First-principles data

Si2N2O (Cmc21), P on Si's site next to interstitial H, charge -1, spin 1/2, about C1 symmetry, nucleus: Si with 1 O at 1.62 Å and 3 N at 1.72 to 1.73 Å, 2.74 Å from the atom with the most spin
functional: HSE06
remark: this charge is never the stable one
integrated spin magnetization in the atom's Voronoi volume: 0.006 electrons
s-orbital spin population in the atom's PAW sphere: 0.001 electrons
atomic p spin population ρ_p (PAW sphere): 0.001 electrons
atomic d spin population ρ_d (PAW sphere): 0.001 electrons

HfZrO4 (Pc), vacancy of Zr, polar orthorhombic phase, Hf and Zr in alternate (001) planes, charge -1, spin 1/2, about C1 symmetry, nucleus: Hf with 7 O at 2.02 to 2.39 Å, 2.39 Å from the atom with the most spin
functional: HSE06
remark: the state is in doubt
integrated spin magnetization in the atom's Voronoi volume: 0.000 electrons
atomic d spin population ρ_d (PAW sphere): -0.001 electrons

diamond cubic Si (Fd-3m, No. 227), substitutional gallium impurity paired with iron at an interstitial site, charge 0, spin 3/2, about C3v symmetry, nucleus: Si with 4 Si at 2.35 to 2.39 Å and 1 Fe at 2.79 Å, 2.79 Å from the atom with the most spin, mean of 3 alike
functional: PBEsol on HSE06 geometries
integrated spin magnetization in the atom's Voronoi volume: -0.007 electrons

beta-Si3N4 (P63/m), interstitial Ti, charge +2, spin 1, about S6 symmetry, nucleus: Si with 4 N at 1.72 to 1.78 Å, 3.47 Å from the atom with the most spin, mean of 6 alike
functional: HSE06
integrated spin magnetization in the atom's Voronoi volume: 0.002 electrons
s-orbital spin population in the atom's PAW sphere: 0.001 electrons
atomic p spin population ρ_p (PAW sphere): 0.001 electrons

zinc-blende Si0.5Ge0.5, germanium–silicon divacancy, an ordered alloy, charge -1, spin 1/2, about C1 symmetry, nucleus: Si with 4 Ge at 2.39 to 2.43 Å, 5.88 Å from the atom with the most spin
functional: DD-PBE0 on HSE06 geometries
remark: the ground state is unsure; sensitive to the k-mesh
integrated spin magnetization in the atom's Voronoi volume: 0.054 electrons

4H-SiC, titanium at an interstitial site, 4H polytype, charge +2, spin 1, about C3v symmetry, nucleus: Si with 4 C at 1.84 to 1.97 Å and 1 Ti at 2.52 Å, 2.52 Å from the atom with the most spin, mean of 3 alike
functional: HSE06
integrated spin magnetization in the atom's Voronoi volume: 0.024 electrons
s-orbital spin population in the atom's PAW sphere: -0.002 electrons
atomic p spin population ρ_p (PAW sphere): -0.005 electrons
atomic d spin population ρ_d (PAW sphere): 0.013 electrons

monoclinic HfO2 (P21/c, No. 14), copper at an interstitial site, charge +2, spin 1/2, about Ci symmetry, nucleus: Hf with 7 O at 2.03 to 2.25 Å, 3.78 Å from the atom with the most spin, mean of 2 alike
functional: DD-PBE0 on HSE06 geometries
integrated spin magnetization in the atom's Voronoi volume: 0.002 electrons

wurtzite AlN (P63mc), interstitial N, charge -2, spin 1/2, about Cs symmetry, nucleus: Al with 5 N at 1.92 to 2.06 Å, 1.97 Å from the atom with the most spin
functional: DD-PBE0 on HSE06 geometries
remark: this charge is never the stable one
integrated spin magnetization in the atom's Voronoi volume: 0.017 electrons